DFT results

We ran rev-vdW-DF2 on the surface reaction MoOCl3_ads → MoOCl2_ads + Cl_ads on Mo(110) with 10.7 × 10¹⁴ cm⁻² of preadsorbed CO (surface cell area 1.12 nm²) (remark: the saddle has no imaginary mode on a rigid slab) and found that its Mo-Cl bond length in the transition state (breaking bond) is 3.21 Å, its Bader charge on the adsorbate in the transition state (net) is -0.81 e and its zero-point energy correction to the forward activation energy is 0.00 eV.